According to DFT-PBEsol, Sn3Pd12Sb (Pmm2, No. 25) (keeping the Cu12Sn3Sb lattice) has a density of states within about 0.4 eV of the Fermi energy of 0.362 states/eV per atom. At the GFN1-xTB (tight binding) level, ReTi3Se8 (P-6m2, No. 187) (under 0.5 GPa pressure) (remark: doubtful: it relaxed to a cell whose proportions differ from the given one's by over 8%) shows a density of states within about 0.4 eV of the Fermi energy of 0.917 states/eV per atom. At the rev-vdW-DF2 level, ZrHf2C3 (Cmcm, No. 63) shows a density of states within about 0.4 eV of the Fermi energy of 0.139 states/eV per atom. At the DFT-PBE level, RuCo3Si8 (Cmmm) shows a density of states within about 0.4 eV of the Fermi energy of 0.397 states/eV per atom. At the rSCAN level, CaLaAuSi3 (Amm2) (on the lattice of BaLaAuSi3) (remark: doubtful) shows a density of states within about 0.4 eV of the Fermi energy of 0.368 states/eV per atom. At the DFT-PBEsol level, TaMo2N3 (C2/m) (at 7.5 GPa) shows a density of states within about 0.4 eV of the Fermi energy of 0.581 states/eV per atom. At the MS2 level, WReSe4 (P21/m) shows a density of states within about 0.4 eV of the Fermi energy of 0.304 states/eV per atom. According to DFT (LDA), PbSi3C3Sn (P3m1, No. 156) (-3% axial strain in the [11-20] direction) (remark: doubtful: the cells may differ in a second way, such as a distortion that only some of them made, so their differences needn't come from the stated change) has a density of states within about 0.4 eV of the Fermi energy of 0.195 states/eV per atom. At the GFN1-xTB (tight binding) level, WS2 (P21/c) shows a density of states within about 0.4 eV of the Fermi energy of 0.236 states/eV per atom. According to DFT-PBEsol, MoTiNb2O8 (Pmmm, No. 47) has a density of states within about 0.4 eV of the Fermi energy of 0.519 states/eV per atom, a near-E_F spin polarization of 9.98 % and a maximum spin magnetic moment on a single atom of 0.441 Bohr magnetons. According to DFT-PBE, Al4Ti8CN3 (P-3m1, No. 164) ((10-10) plane strained biaxially by -0.75%) has a density of states within about 0.4 eV of the Fermi energy of 0.446 states/eV per atom, a strain energy of 1.695 meV per atom and a mean in-plane stress σ_∥ (positive = tensile) of -2.645 GPa. At the DFT-PBEsol level, HfCsF3 (Pm-3m, No. 221) shows a density of states within about 0.4 eV of the Fermi energy of 0.813 states/eV per atom, an elastic tensor component C11 of 129.5 GPa, an elastic tensor component C12 of 42.99 GPa and an elastic tensor component C44 of -14.43 GPa. According to DFT-r2SCAN, ordered Ta0.375Nb0.625N (Pm, No. 6) has a density of states within about 0.4 eV of the Fermi energy of 0.169 states/eV per atom. At the RPBE level, W2GeSi3 (C2/m) shows a density of states within about 0.4 eV of the Fermi energy of 0.158 states/eV per atom. According to r²SCAN+D3(BJ), MgHgTe2 (Fd-3m) has a density of states within about 0.4 eV of the Fermi energy of 0.409 states/eV per atom. At the DFT-r2SCAN level, GeBi3GaTe7 (P3m1) shows a density of states within about 0.4 eV of the Fermi energy of 0.228 states/eV per atom. According to LAK, SbB5N6 (P-6m2, No. 187) has a density of states within about 0.4 eV of the Fermi energy of 0.148 states/eV per atom. According to DFT-PBE, PtMnTe2 (P-3m1, No. 164) has a density of states within about 0.4 eV of the Fermi energy of 0.648 states/eV per atom and a maximum spin magnetic moment on a single atom of 3.592 Bohr magnetons. At the DFT-r2SCAN level, Fe3Zr2Ge (P6_3/mmc, No. 194) (spin polarization neglected) (remark: doubtful) shows a density of states within about 0.4 eV of the Fermi energy of 1.455 states/eV per atom. At the WC level, CrMo7N8 (P3m1, No. 156) ((0001) plane strained biaxially by +3.6%) (remark: doubtful: the average over energy may be far from the value at the Fermi level itself, and can even change the other way) shows a density of states within about 0.4 eV of the Fermi energy of 0.420 states/eV per atom. At the DFT-PBE level, Sn5SbAs6 (Cm) shows a density of states within about 0.4 eV of the Fermi energy of 0.413 states/eV per atom. According to DFT-r2SCAN, Al4Cu15 (P4/mmm, No. 123) (ε_biax = +4.5% in the (001) plane, all other strains zero) has a density of states within about 0.4 eV of the Fermi energy of 0.307 states/eV per atom, a strain energy of 42.28 meV per atom and a mean in-plane stress σ_∥ (positive = tensile) of 10.78 GPa. At the rVV10 level, Ge3Ga2Te6 (R3m, No. 160) ((0001) plane strained biaxially by +2%) shows a density of states within about 0.4 eV of the Fermi energy of 0.345 states/eV per atom. At the DFT-r2SCAN level, TeSe3 (Cmmm) shows a density of states within about 0.4 eV of the Fermi energy of 0.538 states/eV per atom. According to DFT (LDA), InAuTe2 (P-6m2, No. 187) has a density of states within about 0.4 eV of the Fermi energy of 0.492 states/eV per atom. According to DFT-r2SCAN, NiCuSe2 (P3m1, No. 156) ((0001) plane strained biaxially by +1%) has a density of states within about 0.4 eV of the Fermi energy of 0.545 states/eV per atom, a strain energy of 1.663 meV per atom and a mean in-plane stress σ_∥ (positive = tensile) of 1.649 GPa. At the DFT-r2SCAN level, Fe8ReW3 (P3m1, No. 156) shows a density of states within about 0.4 eV of the Fermi energy of 0.918 states/eV per atom, a near-E_F spin polarization of -14.49 % and a maximum spin magnetic moment on a single atom of 2.516 Bohr magnetons. According to PBE+D3(BJ), Sn3CuAu2 (P-3m1, No. 164) has a density of states within about 0.4 eV of the Fermi energy of 0.343 states/eV per atom. At the PBE+D3 level, CuInO (Cmme, No. 67) shows a density of states within about 0.4 eV of the Fermi energy of 0.175 states/eV per atom. According to PW91, NbAsP (Cm, No. 8) (-0.75% axial strain in the [010] direction) has a density of states within about 0.4 eV of the Fermi energy of 0.150 states/eV per atom. According to r²SCAN+rVV10, chromite (Cr2FeO4) (remark: doubtful) has a density of states within about 0.4 eV of the Fermi energy of 0.385 states/eV per atom and a near-E_F spin polarization of 98.59 %. According to DFT-PBE, MoNb5C3B3 (P3m1, No. 156) (under 5 GPa pressure) has a density of states within about 0.4 eV of the Fermi energy of 0.431 states/eV per atom.